First-principles data

Within r2SCAN+rVV10, for the best-conducting or the mean polarisation, HfMoTc (Cmcm) (remark: above a zero of ε1 at 1.07 eV that is too damped to count) is found to have an energy of the lowest plasmon for the best-conducting or the mean polarisation of 21.44 eV.
B<sub>6</sub>Co<sub>2</sub>Lu<sub>5</sub> (R-3m) was studied in r2SCAN, for the best-conducting or the mean polarisation (remark: above a zero of ε1 at 0.47 eV that is too damped to count), where its energy of the lowest plasmon for the best-conducting or the mean polarisation equals 17.76 eV.
MoSi2-type CuHf<sub>2</sub> was studied in r2SCAN, for the best-conducting or the mean polarisation (remark: above a zero of ε1 at 0.82 eV that is too damped to count), where its energy of the lowest plasmon for the best-conducting or the mean polarisation equals 15.79 eV.
Within r2SCAN, for the best-conducting or the mean polarisation, MgCu2 (P63/mmc) is found to have an energy of the lowest plasmon for the best-conducting or the mean polarisation of 11.01 eV.
Within r2SCAN, for the best-conducting or the mean polarisation, CaMgPd (Pnma) is found to have an energy of the lowest plasmon for the best-conducting or the mean polarisation of 7.30 eV.
LiPd<sub>2</sub>Sb (Fm-3m) was studied in r2SCAN+rVV10, for the best-conducting or the mean polarisation (remark: above a zero of ε1 at 2.37 eV that is too damped to count), where its energy of the lowest plasmon for the best-conducting or the mean polarisation equals 14.24 eV.
Within r2SCAN, for the best-conducting or the mean polarisation, Fe<sub>6</sub>Ga<sub>5</sub> (C2/m) (remark: above a zero of ε1 at 4.21 eV that is too damped to count) is found to have an energy of the lowest plasmon for the best-conducting or the mean polarisation of 17.27 eV.
Within r2SCAN, for the best-conducting or the mean polarisation, Ni<sub>5</sub>SiZn<sub>2</sub> (I4/mmm) (remark: above a zero of ε1 at 3.60 eV that is too damped to count) is found to have an energy of the lowest plasmon for the best-conducting or the mean polarisation of 16.48 eV.
Within r2SCAN, for the best-conducting or the mean polarisation, CoGa<sub>2</sub>Hf (I4mm) (remark: above a zero of ε1 at 3.51 eV that is too damped to count) is found to have an energy of the lowest plasmon for the best-conducting or the mean polarisation of 17.35 eV.
C15 Laves phase TaV<sub>2</sub> was studied in r2SCAN, for the best-conducting or the mean polarisation (remark: above a zero of ε1 at 0.62 eV that is too damped to count), where its energy of the lowest plasmon for the best-conducting or the mean polarisation equals 20.75 eV.
Within r2SCAN, for the best-conducting or the mean polarisation, Ruddlesden–Popper O<sub>10</sub>Sr<sub>4</sub>V<sub>3</sub> is found to have an energy of the lowest plasmon for the best-conducting or the mean polarisation of 1.32 eV.
Ca<sub>3</sub>Ni<sub>4</sub>Sn<sub>4</sub> (I-43m) was studied in r2SCAN, for the best-conducting or the mean polarisation (remark: above a zero of ε1 at 0.44 eV that is too damped to count), where its energy of the lowest plasmon for the best-conducting or the mean polarisation equals 12.83 eV.
Within r2SCAN, for the best-conducting or the mean polarisation, CoLa<sub>2</sub>Sb<sub>4</sub> (P-4m2) (remark: above a zero of ε1 at 2.56 eV that is too damped to count) is found to have an energy of the lowest plasmon for the best-conducting or the mean polarisation of 14.24 eV.
Fe<sub>6</sub>Ga (R-3m) was studied in r2SCAN, for the best-conducting or the mean polarisation (remark: above a zero of ε1 at 3.02 eV that is too damped to count), where its energy of the lowest plasmon for the best-conducting or the mean polarisation equals 16.36 eV.
InPd<sub>2</sub>Te (P-6m2) was studied in r2SCAN, for the best-conducting or the mean polarisation (remark: above a zero of ε1 at 1.54 eV that is too damped to count), where its energy of the lowest plasmon for the best-conducting or the mean polarisation equals 9.23 eV.
Within r2SCAN, for the best-conducting or the mean polarisation, Ag<sub>2</sub>In<sub>4</sub>Sc (P4/mmm) is found to have an energy of the lowest plasmon for the best-conducting or the mean polarisation of 11.68 eV.
Co<sub>3</sub>Ge<sub>5</sub>Tb<sub>2</sub> (Ibam) (wavelength: 633, thickness: 10) was studied in PBEsol, for the best-conducting or the mean polarisation (remark: above a zero of ε1 at 1.20 eV that is too damped to count), where its energy of the lowest plasmon for the best-conducting or the mean polarisation equals 17.65 eV.
Hf<sub>2</sub>Pd (I4/mmm) (wavelength: 633, thickness: 10) was studied in r2SCAN, for the best-conducting or the mean polarisation (remark: above a zero of ε1 at 1.03 eV that is too damped to count), where its energy of the lowest plasmon for the best-conducting or the mean polarisation equals 13.85 eV.
Within r2SCAN, for the best-conducting or the mean polarisation, HfNi2Si3 (I4/mmm) (remark: above a zero of ε1 at 1.12 eV that is too damped to count) is found to have an energy of the lowest plasmon for the best-conducting or the mean polarisation of 19.95 eV.
Within r2SCAN, for the best-conducting or the mean polarisation, half-Heusler CoSbV (remark: above a zero of ε1 at 0.70 eV that is too damped to count) is found to have an energy of the lowest plasmon for the best-conducting or the mean polarisation of 17.49 eV.
Au<sub>7</sub>Si<sub>4</sub>Y<sub>3</sub> (Immm) was studied in r2SCAN, for the best-conducting or the mean polarisation (remark: above a zero of ε1 at 1.04 eV that is too damped to count), where its energy of the lowest plasmon for the best-conducting or the mean polarisation equals 13.18 eV.
MAX-phase AlNTi<sub>2</sub> was studied in r2SCAN, for the best-conducting or the mean polarisation (remark: above a zero of ε1 at 0.78 eV that is too damped to count), where its energy of the lowest plasmon for the best-conducting or the mean polarisation equals 15.34 eV.
Within r2SCAN, for the best-conducting or the mean polarisation, Te<sub>2</sub>Zr<sub>3</sub> (I4/mmm) (remark: above a zero of ε1 at 0.82 eV that is too damped to count) is found to have an energy of the lowest plasmon for the best-conducting or the mean polarisation of 17.73 eV.
Within r2SCAN, for the best-conducting or the mean polarisation, GeN<sub>3</sub>Ti<sub>4</sub> (P6<sub>3</sub>/mmc) (remark: above a zero of ε1 at 3.37 eV that is too damped to count) is found to have an energy of the lowest plasmon for the best-conducting or the mean polarisation of 16.14 eV.
Within r2SCAN+rVV10, for the best-conducting or the mean polarisation, InSSc<sub>2</sub> (P6<sub>3</sub>/mmc) (remark: above a zero of ε1 at 1.02 eV that is too damped to count) is found to have an energy of the lowest plasmon for the best-conducting or the mean polarisation of 7.31 eV.
Within r2SCAN, for the best-conducting or the mean polarisation, AuBaMg<sub>11</sub> (C2/m) is found to have an energy of the lowest plasmon for the best-conducting or the mean polarisation of 10.04 eV.
GaGeMg<sub>4</sub>Pt<sub>2</sub> (P-4m2) was studied in r2SCAN, for the best-conducting or the mean polarisation (remark: above a zero of ε1 at 0.92 eV that is too damped to count), where its energy of the lowest plasmon for the best-conducting or the mean polarisation equals 15.20 eV.
Cu<sub>5</sub>Ge (P-62m) was studied in r2SCAN, for the best-conducting or the mean polarisation (remark: above a zero of ε1 at 4.59 eV that is too damped to count), where its energy of the lowest plasmon for the best-conducting or the mean polarisation equals 14.39 eV.
Within r2SCAN, for the best-conducting or the mean polarisation, Y2ON (R-3m) is found to have an energy of the lowest plasmon for the best-conducting or the mean polarisation of 2.69 eV.
Cu<sub>3</sub>HfTe<sub>4</sub> (P-43m) was studied in r2SCAN+rVV10, for the best-conducting or the mean polarisation (remark: above a zero of ε1 at 1.02 eV that is too damped to count), where its energy of the lowest plasmon for the best-conducting or the mean polarisation equals 16.10 eV.
Hf<sub>4</sub>N<sub>4</sub>Ta (I4/m) was studied in r2SCAN+rVV10, for the best-conducting or the mean polarisation (remark: above a zero of ε1 at 0.56 eV that is too damped to count), where its energy of the lowest plasmon for the best-conducting or the mean polarisation equals 19.63 eV.
Al<sub>5</sub>Ru<sub>6</sub>Ta (Cmmm) was studied in r2SCAN, for the best-conducting or the mean polarisation (remark: above a zero of ε1 at 1.64 eV that is too damped to count), where its energy of the lowest plasmon for the best-conducting or the mean polarisation equals 23.16 eV.